Computed values

Q: What does DFT-LDA give for wurtzite Ga0.75Sc0.25N with Al on 50% of the cation sites (stress-free, one quasi-random Al24Sc12Ga12N48 cell, uniform polarization reversal through the layered hexagonal structure)?
A: The Psp (half the switching charge along c) is 119.8 μC cm⁻².

Q: What does DFT-LDA give for wurtzite-type AlN with gadolinium substituted on 33.3% of the cation sites ((0001) film at +3% biaxial strain, one quasi-random Al32Gd16N48 cell, uniform polarization reversal through the layered hexagonal structure)?
A: The Psp (half the switching charge along c) is 91.4 μC cm⁻².

Task: estimate the DFT-LDA result for wurtzite-type AlN with scandium substituted on 33.3% of the cation sites (stress-free, one quasi-random Al32Sc16N48 cell, uniform polarization reversal through the layered hexagonal structure).
Answer: Psp (half the switching charge along c) 108.6 μC cm⁻²

Task: estimate the DFT (r2SCAN) result for wurtzite-type AlN with scandium substituted on 33.3% of the cation sites ((0001) film at -1% biaxial strain, one quasi-random Al32Sc16N48 cell, uniform polarization reversal through the layered hexagonal structure).
Answer: Psp (half the switching charge along c) 117.7 μC cm⁻²

Q: What does DFT (PBEsol) give for Zn-substituted wurtzite GaN, 6.25% on cation sites, with 2.08% of N sites vacant to compensate (stress-free, one quasi-random Ga45Zn3N47 cell, uniform polarization reversal through the layered hexagonal structure)?
A: The Psp (half the switching charge along c) is 130.4 μC cm⁻².

Q: What does DFT-LDA give for wurtzite-structure AlN with an overall cation-site Sc fraction of 25% and the dopants placed only in every other basal plane (stress-free, Al36Sc12N48 cell, uniform polarization reversal through the layered hexagonal structure)?
A: The Psp (half the switching charge along c) is 119.6 μC cm⁻².

Q: What does DFT (PBEsol) give for wurtzite-type AlN with scandium substituted on 8.33% of the cation sites ((0001) film at +2% biaxial strain, one quasi-random Al44Sc4N48 cell, uniform polarization reversal through the layered hexagonal structure)?
A: The Psp (half the switching charge along c) is 117.3 μC cm⁻².

Task: estimate the DFT-LDA result for wurtzite-type GaN with scandium substituted on 41.7% of the cation sites (stress-free, one quasi-random Ga28Sc20N48 cell, uniform polarization reversal through the layered hexagonal structure).
Answer: Psp (half the switching charge along c) 112.9 μC cm⁻²

Q: What does DFT (r2SCAN) give for wurtzite GaN carrying Zn on the cation sublattice at 4.17% site occupancy and O on the anion sublattice at 4.17% site occupancy (stress-free, one quasi-random Ga46Zn2N46O2 cell, uniform polarization reversal through the layered hexagonal structure)?
A: The Psp (half the switching charge along c) is 131.3 μC cm⁻².

Task: estimate the DFT-LDA result for GaN in the B4 (wurtzite) structure ((0001) film at -3% biaxial strain, uniform polarization reversal through the layered hexagonal structure).
Answer: Psp (half the switching charge along c) 150.0 μC cm⁻²

Task: estimate the DFT-LDA result for wurtzite-type Al0.75Sc0.25N with yttrium substituted on 16.7% of the cation sites ((0001) film at +1% biaxial strain, one quasi-random Al28Sc12Y8N48 cell, uniform polarization reversal through the layered hexagonal structure).
Answer: Psp (half the switching charge along c) 89.5 μC cm⁻²

Task: estimate the DFT (PBEsol) result for wz-AlN with O impurities on 12.5% of anion lattice sites, compensated by vacancies on 4.17% of cation lattice sites (stress-free, Al46N42O6 cell, uniform polarization reversal through the layered hexagonal structure).
Answer: Psp (half the switching charge along c) 125.5 μC cm⁻²

Task: estimate the DFT-LDA result for wurtzite-type AlN with gadolinium substituted on 16.7% of the cation sites ((0001) film at +2% biaxial strain, one quasi-random Al40Gd8N48 cell, uniform polarization reversal through the layered hexagonal structure).
Answer: Psp (half the switching charge along c) 111.2 μC cm⁻²

Task: estimate the r2SCAN+rVV10 result for wurtzite-type Ga0.75Sc0.25N with boron substituted on 8.33% of the cation sites (stress-free, one quasi-random Ga32Sc12B4N48 cell, uniform polarization reversal through the layered hexagonal structure).
Answer: Psp (half the switching charge along c) 126.4 μC cm⁻², average displacement of the anions with respect to the cations 1.226 Å and path-averaged Z* per anion -3.01 e

Q: What does DFT (r2SCAN) give for Hf0.75Zr0.25O2 in space group Pca2₁ (No. 29) (stress-free, one quasi-random Hf24Zr8O64 cell, uniform polarization reversal with the polar and spacer layers swapping roles) (remark: not checked against measurements)?
A: The Psp (half the switching charge along c) is 52.1 μC cm⁻².

Q: What does r2SCAN+rVV10 give for wurtzite Ga0.75Sc0.25N with charge-compensating vacancies on 2.08% of cation sites and 2.08% of N sites (stress-free, one quasi-random Ga35Sc12N47 cell, uniform polarization reversal through the layered hexagonal structure)?
A: The Psp (half the switching charge along c) is 112.5 μC cm⁻², the average displacement of the anions with respect to the cations is 1.153 Å and the path-averaged Z* per anion is -3.00 e.